Simulation summary

GaLa2O6Ti in P4/mmm, at 10 GPa
functional: DFT-PBEsol
magnetic moment per atom: 0.1 μB per atom

La2VCo16 in R3m
functional: DFT-PBE
magnetic moment per atom: 1.1 μB per atom

FeLaO3 in R-3c, started as R3c
functional: revPBE
magnetic moment per atom: 0.6 μB per atom
experiment: FeLaO3 (orthorhombic perovskite, Pnma): saturation moment per atom 0.0088 μB (single crystal, in a saturating field, weak ferromagnetic moment of canted antiferromagnet)

CoNi3 in Cmmm
functional: MS2
magnetic moment per atom: 1.0 μB per atom
experiment: Co0.25Ni0.75 (alloy, Fm-3m): saturation moment per atom 0.89 μB